We ran r²SCAN on rocksalt SiC (Fm-3m) (remark: doubtful: it includes the strain energy of another functional's geometry) and found that its energy relative to the R3m phase is 834.4 meV atom⁻¹.